Formula; System; Functional; Remark; log₁₀(D / cm² s⁻¹) in charge state +1 at 100 °C; log₁₀(D / cm² s⁻¹) in charge state +1 at 200 °C; log₁₀(D / cm² s⁻¹) in charge state +1 at 300 °C; log₁₀(D / cm² s⁻¹) in charge state +1 at 400 °C
H_i in a-InGaZnO4 (quench rate 270 K/ps); simulation cell of 168 atoms, sample ID 7; HISS + transition-state theory with r2SCAN prefactors; "a learned potential made the glass; the activation energy is too high, to judge by measurements"; -19.5; -15.5; -13.0; -11.1